Computed values

r2SCAN gives Ba2CaRuO6 (110) [Fm-3m] (11.7 Å thick) (remark: not the ground state) a work function of 4.3 eV. HSE06 predicts that Y7Pd2S2 (010) [Imm2] (22.3 Å thick) has a work function of 3.6 eV. PBEsol predicts that V5Ir (010) [Cmmm] (18.7 Å thick) has a work function of 4.8 eV. mTASK gives Fe3Pt2Pd (001) [P2/m] (19.6 Å thick) a work function of 4.3 eV. HSE06 gives a slab model of the (010) surface of MgNi5 (ca. 11 Å thick, outermost nickel exchanged for palladium) (remark: doubtful) a work function of 4.8 eV. r2SCAN gives MgLaCuZn (110) [F-43m] (9.7 Å thick) a work function of 2.9 eV. PBEsol+SOC predicts that CrIr2Zn (110) [P4/mmm] (5.8 Å thick) (remark: doubtful) has a work function of 5.0 eV. LDA gives TiV2Cr (110) [P4/mmm] (4.1 Å thick) a work function of 4.6 eV. BEEF-vdW predicts that WRh2Co (010) [Ama2] (9.2 Å thick) (remark: doubtful) has a work function of 5.1 eV. r2SCAN gives Sc4PtIn3 (110) [P4/mmm] (11.4 Å thick) a work function of 3.8 eV. r2SCAN predicts that PtNi2Si4 (11-20) [R-3m] (3.7 Å thick) has a work function of 5.1 eV. PBEsol gives a (110) film of BaCa2Mg (about 12 Å thick (on the ordered crystal's own axes), with Sr for the outermost Ca) a work function of 2.7 eV.